Compound; Space group; System; measured; Theory; Remark; Result
MgCdAgCu; F222; -; -; hybrid DFT (HSE06); -; density of states within about 0.4 eV of the Fermi level 0.247 states/eV per atom
C₂N₄Ta₃W₃; P3m1, #156; -; -; rev-vdW-DF2; -; density of states within about 0.4 eV of the Fermi level 0.183 states/eV per atom
ScZn₂Zr; Cmcm, #63; -; -; DFT-PBEsol; without LO-TO splitting; highest zone-center phonon frequency 268 cm-1
AlNi₃Te₄; I4̄2m, #121; -; -; BEEF-vdW; -; formation energy -0.14 eV/atom
vanadium sesquioxide (V₂O₃); C2/m, #12; -; V2O3 (R-3c): density 4.87 g/cm³ (293 K); DFT (r2SCAN); -; "lattice constant a 10.87 Å; lattice constant b 2.740 Å; lattice constant c 6.811 Å; density 5.236 g/cm³; mean distance to the nearest neighbour 1.893 Å; β of the conventional cell 110.4 °"
CN₂Ti₃; P4/nmm, #129; neutral Ti vacancy (next to 6 N), supercell of 48 atoms; -; DFT (r2SCAN); -; density of states within about 0.4 eV of the Fermi level 0.299 states/eV per atom
PdS₂Se₄V₂; C2/m, #12; -; -; vdW-DF-cx; -; density of states within about 0.4 eV of the Fermi level 0.324 states/eV per atom
Zr2SSe3; -; sheet; -; DFT-PBEsol; -; ionization energy 5.63 eV
As₂MgNi₄; P4₂/mnm, #136; (0 0 1) surface, thickness t = 7.3 Å; -; r²SCAN+rVV10; -; surface energy 1.77 J/m2
LaRuSn₃; I4mm, #107; Sn-site Sb (6-fold site), 1/15 substitution; -; hybrid DFT (HSE06); -; density of states within about 0.4 eV of the Fermi level 0.323 states/eV per atom
Ba₄Ca₂Sr₃; C2/m, #12; (0 1 0) surface, thickness t = 10.0 Å; -; optB88-vdW; doubtful: it includes the strain energy of another functional's geometry; surface energy 0.40 J/m2
Ga₂NbV₂; P4/mbm, #127; neutral vanadium-on-Nb antisite, 30-atom supercell, referenced to the pure elements; -; DFT-PBEsol; -; formation energy 0.42 eV
GdPPt; P6̄m2, #187; -; -; DFT (r2SCAN); -; theoretical band gap 0.00 eV
HgS₂Zn; Cm, #8; (0 1 0) surface, thickness t = 3.9 Å; -; hybrid DFT (HSE06); -; "mean distance to the nearest neighbour 2.315 Å; distance between the film's outermost nuclei 2.537 Å; shortest distance between two atoms 2.258 Å"
HfS₆SnTi; -; 2D form; -; DFT-PBEsol; -; "theoretical widest gap near the Fermi level 0.471 eV; theoretical gap between filled and empty levels 0.471 eV"
Ca₃Mg₄; I4/mmm, #139; (1 0 1) surface, thickness t = 7.4 Å; -; SevenNet-l3i5 (machine-learned potential); -; surface energy 0.42 J/m2